compound & system & method & remark & k_iz (Maxwellian, T_e = 2 eV) [m³/s] & k_iz (Maxwellian, T_e = 3 eV) [m³/s] & k_iz (Maxwellian, T_e = 5 eV) [m³/s] & k_iz (Maxwellian, T_e = 10 eV) [m³/s] \\
\hline
gaseous AlH2(OMe) & name: dihydrido(methoxo)aluminium & binary-encounter-Bethe (BEB) theory on G0W0 levels//ωB97X-D3(BJ) & not checked against measurements & 1.6e-16 & 1.5e-15 & 1.1e-14 & 5.8e-14 \\